a bilayer of H-MoSTe (S-Mo-Te from the bottom) on H-MoSTe (Te-Mo-S from the bottom) midway between AbA BcB and AbA CaC stacking (sites lettered from the bottom, anions in capitals) was studied in optB86b-vdW (remark: not checked against measurements; sensitive to the choice of valence shells), where its energy relative to AbA BcB stacking equals 18.56 meV per unit cell and its interlayer spacing between the facing atomic planes equals 3.042 Å.